Compound	Case	Functional	Remark	Result
transition state of the gas-phase ligand exchange Ni(CH2CHCH2)Cp + SiH2Cl2 → NiCpCl + SiH2ClCH2CHCH2	along the triplet reaction path	ωB97X-D3(BJ)	-	forming Si–C bond length 2.47 Å; Mayer bond order of the incipient Si···C bond 0.41
fluorinated monoclinic HfO2(-111), with 18.3 F per nm²	ligand transfer F* + BBr3 → Br* + BFBr2, which hands Br to a top Hf atom (originally bonded to 5 F and 3 O), 1.31 nm² cell	r2SCAN+rVV10	a surface atom is also pulled from its site; the product has a lower form; the starting site has a lower form; the surface is metastable, as it has a lower form	ΔE_ZPE for the reaction, from isolated reactants to isolated products 0.01 eV
the gas-phase ion-pair formation e⁻ + VBr3 → VBr2⁺ + Br⁻ + e⁻	-	B2GP-PLYP-D3(BJ)//ωB97X-D3(BJ)	not checked against measurements; an electronic state is unsure	thermochemical threshold at 0 K 8.37 eV
F on O's site in amorphous In-Ga-Zn oxide (In:Ga:Zn = 1:3:6)	mean over sites, Fermi level at the conduction band minimum, against ½F2 and ½O2	HSE06	a learned potential made the glass; not checked against measurements; some of its traps are shallow in r2SCAN, and may ionise in a larger cell	energy of formation for charge state -1 0.48 eV